Calculated properties

orthorhombic La₅Ge₈ in Fdd2, orthorhombic | HSE06 | computed energy gap 0.00 eV
B20 CrGe in P213 | PBEsol | computed energy gap 0.00 eV
monoclinic TaSe₃ in P2₁/m, monoclinic, treated as non-magnetic | r2SCAN+rVV10 | computed energy gap 0.00 eV; vs measured: TaSe3 (P21/m): band gap 0 eV (a metal, no gap)
Ba2MgAlN3 in C2/c | r2SCAN | computed energy gap 0.66 eV
monoclinic Mo₂SiO₆ in C2/m, monoclinic | r2SCAN | computed energy gap 0.00 eV
tetragonal V₂IrO₇ in I4/mcm, tetragonal | r2SCAN+rVV10 | computed energy gap 0.00 eV
Fe6TeO12 in R-3 | HSE06 | computed energy gap 3.27 eV
monoclinic PtY₂Se₅ in P2₁/m, monoclinic | r2SCAN+rVV10 | computed energy gap 0.27 eV
NbVS4 in Pmma | r2SCAN+rVV10 | computed energy gap 0.36 eV
BiSb in C2/m | r2SCAN+D4 | computed energy gap 0.00 eV
In2MoO6 in P63/mcm | r2SCAN | computed energy gap 1.66 eV
tetragonal PbSr₂BaO in P4/mmm, tetragonal | r2SCAN+rVV10 | computed energy gap 0.00 eV
orthorhombic ScSb₃S₆ in Pnma, orthorhombic | r2SCAN+rVV10 | computed energy gap 1.48 eV
cubic ordered Hg₀.₂₅Cd₀.₇₅S in Pm3̄m, cubic | HSE06 | computed energy gap 0.00 eV
CrS in Cmcm | r2SCAN | computed energy gap 0.00 eV
orthorhombic Zn₂Mg₂SiN₄ in Pbca, orthorhombic | r2SCAN | computed energy gap 0.39 eV
Pb5Se4Cl2 in C2/m | G0W0 with spin-orbit coupling | computed energy gap 1.06 eV
PBr5 in P4/nmm | HSE06 | computed energy gap 2.94 eV
sulvanite NbCu₃Te₄ in P4̄3m, cubic | HSE06 | computed energy gap 1.52 eV
monoclinic Ti₅C₂S in P2₁/c, monoclinic | r2SCAN | computed energy gap 0.00 eV
LaBiSbO6 in P21/c | r2SCAN+rVV10 | computed energy gap 1.43 eV
triclinic Ti₂NaGe₂NOF₁₈ in P1, triclinic | r2SCAN | computed energy gap 3.18 eV
B5O3N3 in Pmmn | HSE06 | computed energy gap 6.23 eV
tetragonal Ag₂LiAsO₄ in P4̄2c, tetragonal | DD-RSH-CAM with spin-orbit coupling | computed energy gap 3.46 eV
Co3RhBi4 in P-3m1 | r2SCAN | computed energy gap 0.00 eV
rhombohedral ordered Sr₀.₅Ca₀.₅CO₃ in R3̄, rhombohedral | r2SCAN | computed energy gap 5.72 eV
tetragonal FeCs₃I₅ in I4/mcm, tetragonal | r2SCAN+U+rVV10 | computed energy gap 2.44 eV
monoclinic Zn₃TeO₆ in C2/c, monoclinic | r2SCAN | computed energy gap 1.97 eV
monoclinic AgRuO₅P in C2/c, monoclinic | HSE06+D3 | computed energy gap 1.82 eV
tetragonal InSc₂Ba₃NaAs₂O₅ in I4̄m2, tetragonal | r2SCAN | computed energy gap 1.35 eV
triclinic SrSiB₂O₆ in P1, triclinic | HSE06 | computed energy gap 7.31 eV
triclinic K₈Pb₂O₉ in P1, triclinic | GW (G0W0@HSE06) | computed energy gap 4.31 eV